First-principles data

compound & symmetry & system & method & result \\
\hline
CsY$_5$Ni$_4$Bi$_4$Te$_2$ & P$\bar{3}$m1 & - & r2SCAN+rVV10 & atomic volume 26.3 A^3/atom \\
TiCl2 & P63/mmc & - & HSE06+D3 & theoretical E$_g$ 1.52 eV \\
Rh4Sb3Te5 & R3 & - & DFT (r2SCAN) & net magnetic moment μ 0.00 μ_B/atom \\
Ca$_2$Ge$_3$O$_8$ & C2/m & - & DFT (r2SCAN) & compression modulus 148 GPa \\
calcite-type indium orthoborate & R$\bar{3}$c & - & first-order quasi-harmonic phonons in HSE06 (with r2SCAN's k-mesh correction) & highest linear CTE in any direction at 300 K from HSE06 12.2 10⁻⁶/K \\
ordered Cu$_3$Ta$_{0.2}$Nb$_{0.8}$S$_4$ & P$\bar{4}$2m & Zr$_\text{Nb}$ & the study of a defect (r2SCAN, along one configuration coordinate) & acceptor-related photoluminescence bandwidth (room temperature) 0.06 eV \\
NbCoSi & Pnma & (101) surface, no spin & DFT (r2SCAN) & workfunction 4.04 eV \\
CsTi$_6$W$_6$N$_{15}$ & P$\bar{3}$1m & - & DFT (r2SCAN) & compression modulus 135 GPa \\